free-standing (100) film of 6 cation layers cut from body-centred tetragonal (P42/mnm) GaN, 5.5 × 5.5 × 3.2 Å cell setting, 2×1 lateral supercell, uptake of 2 H2O per 35 Å² of each surface; one-shot HSE06 on r²SCAN+rVV10 orbitals and geometries (remark: not checked against measurements); total energy referenced to the bulk P63mc wurtzite crystal and isolated H2O molecules (T = 0 K) 23.1 meV per cation; energy of the crystal that it was cut from relative to the bulk wurtzite (P63mc) phase 104.0 meV per cation
isolated AlN(10-10) slab of 6 cation planes built from the P6_3mc wurtzite phase, 2×1 supercell, 4 H2O adsorbed on each surface per 31 Å² cell; one-shot HSE06 on r²SCAN+rVV10 orbitals and geometries (remark: not checked against measurements); total energy referenced to the bulk P63mc wurtzite crystal and isolated H2O molecules (T = 0 K) -371.3 meV per cation
a free-standing (11-20) film of 10 cation layers cut from wurtzite (P63mc) ZnO, with 1 H2O taken up on each face per 29 Å² cell; PBEsol on r²SCAN+rVV10 geometries (remark: not checked against measurements); total energy referenced to the bulk P63mc wurtzite crystal and isolated H2O molecules (T = 0 K) 59.5 meV per cation